Computed values

Formula  Case  Theory  Remark  Binding energy relative to interstitial H 5.0 Å into amorphous InGaZnO$_4$, bound positive, Fermi level at the amorphous InGaZnO$_4$ valence band edge [eV]  H binding energy relative to interstitial H 5.0 Å into a-InGaZnO$_4$, positive if bound, E$_F$ at midgap of a-InGaZnO$_4$ [eV]  Hydrogen binding energy with respect to interstitial H 5.0 Å into amorphous InGaZnO$_4$ (positive = bound), Fermi level at the conduction-band minimum of amorphous InGaZnO$_4$ [eV]
V_O with added H near the a-SiO$_2$/a-InGaZnO$_4$ interface (model 2)  1.2 Å into the amorphous InGaZnO4 from interface 1  r²SCAN  one site in one model; the defect moves or rebonds away from this site; a lower state of another sort isn't counted; an unsure charge correction; a lower structure may be missing; the passivant doesn't stay bonded at the defect; its depth differs with its charge; not checked against measurements  -0.01  -0.01  -0.01